According to r²SCAN, Sc₂PdAl₃ (#194) has a colour CIELAB (L*) of 78, a colour CIELAB (a*) of -3, a colour CIELAB (b*) of 8 and a colour CIELAB (C*) of 9. According to r2SCAN shifted to the HSE06 gap, Rb₂TlInO₄ (#10) has a refractive index at long wavelengths of 2.02, an electronic permittivity of 4.06, a refractive index at 589 nm of 2.09, a birefringence at long wavelengths of 0.114, a birefringence at 589 nm of 0.127 and an onset of direct absorption at 1 per μm of 3.03 eV. According to r2SCAN+U shifted to the HSE06 gap, La3VO5(OH)3 (P21/m) has an onset of direct absorption at 1 per μm of 4.18 eV, a calculated onset above band gap of 0.71 eV, an onset of direct absorption at 10 per μm of 6.15 eV, a direct absorption at 589 nm of 0.00 per μm and an efficiency of an ideal solar cell 0.5 μm thick by direct absorption of 0.3 %. At the r²SCAN level, CuSbTeO₆ (#163) shows a magnetisation of 0.010 T and a spin polarisation at Fermi level of -89 %.